DFT results

Calculations on double perovskite Ca$_{2}$ScTaO$_{6}$ with PBE0 yield a PBE0 band gap of 6.21 eV. Calculations on antifluorite dirubidium selenide with PBE0 yield a PBE0 band gap of 3.35 eV. Calculations on V$_{14}$Mo$_{14}$O$_{76}$Se (space group R3) with PBE0 yield a PBE0 band gap of 2.17 eV. With PBE0, we obtain for CaYMgTaO$_{6}$ (space group Pc) a PBE0 band gap of 6.80 eV.